Computed values

According to DFT (PBEsol), Ge3 Ni5 (C2/c) (-2% equibiaxial strain in (100)) has a theoretical E_gap of 0.0 eV. At the CHGNet 0.3.0 (machine-learned potential) level, CrSi2-type TaGe2 (+1.5% equibiaxial strain in (0001)) shows an E_strain of 4.534 meV atom⁻¹ and an average in-plane normal stress (+ tensile, − compressive) of 2.714 GPa. At the MACE-MPA-0 (machine-learned potential) level, C1 N2 Nb2 Ta1 (P3m1) shows a C44 of 81.50 GPa, a ν_VRH of 0.333, an aggregate compressional wave velocity VP of 7.108 km s⁻¹, a polycrystalline transverse sound velocity of 3.557 km s⁻¹ and a θD from elastic constants of 531.3 K. At the PET-OMAD-S (machine-learned potential) level, Sr2N (R-3m) (+1.6% uniaxial strain along [0001]) (remark: without LO-TO splitting) shows a highest-frequency Γ mode without LO–TO splitting of 347 cm-1. According to PET-OMat-S (machine-learned potential), Hg2 Se1 Te1 (P3m1) (in the unit cell of Cd2SeTe) has a C44 of 10.72 GPa, a ν_VRH of 0.360, an aggregate compressional wave velocity VP of 2.753 km s⁻¹, a polycrystalline transverse sound velocity of 1.287 km s⁻¹ and a θD from elastic constants of 134.4 K. At the DFT (PBEsol) level, Cs2 Te3 (Cmc21) shows a hole effective mass mh* harmonically averaged over directions of 0.558 m0, a shear modulus (VRH average) of 8.79 GPa, an E_Hill of 22.05 GPa, a ν_VRH of 0.255 and an aggregate compressional wave velocity VP of 2.297 km s⁻¹. According to PET-OMat-S (machine-learned potential), Al2 In1 N5 Sc2 (Immm) (+1.5% uniaxial strain parallel to [100]) has an average volume per atom of 11 Å3/atom. At the PBE+D3(BJ) level, Bi1 Se4 Ta1 (P-6m2) (+1.5% equibiaxial strain in (0001)) shows a cell length a of 3.609 Å, a c-axis lattice parameter of 13.04 Å, a ρ of 7.964 g/cm3, an avg. NN distance rNN of 2.759 Å, a minimum distance from Bi to its nearest neighbors of 2.877 Å and a longest Bi bond length in the first coordination shell of 2.877 Å. According to DFT (PBE), Al3 As1 P1 Sb1 (Cm) (remark: without LO-TO splitting) has a highest-frequency Γ mode without LO–TO splitting of 404 cm-1. According to PET-OMat-S (machine-learned potential), Sm2YCdZn4 (R-3m) (remark: without LO-TO splitting) has a highest-frequency Γ mode without LO–TO splitting of 158 cm-1. At the Stillinger-Weber (force field) level, Zn4TeSSe2 (Pm) shows an average volume per atom of 24 Å3/atom. At the DFT (PBE) level, Al1 Co1 Ni2 (R3m) (remark: doubtful) shows a net magnetic moment μ of 0.5 μB per atom. According to DFT (PBEsol), Al1 N4 Sc3 (R-3m) (remark: doubtful: the gap is so narrow that the bands may be crossed or inverted) has a theoretical min. direct gap of 1.426 eV. According to DFT-LDA, Cu2NiO3 (P42/mmc) has a minimum optical phonon frequency ω_min at the Γ point (imaginary modes negative) of 12.19 cm-1. At the PET-OMat-S (machine-learned potential) level, YGaAl4N6 (Cm) (+1% biaxial strain in the (001) plane) shows an E_strain of 2.305 meV atom⁻¹ and an average in-plane normal stress (+ tensile, − compressive) of 3.127 GPa. At the CHGNet 0.3.0 (machine-learned potential) level, B3 Co4 (C2/c) (7.5 GPa) shows an average volume per atom of 8 Å3/atom.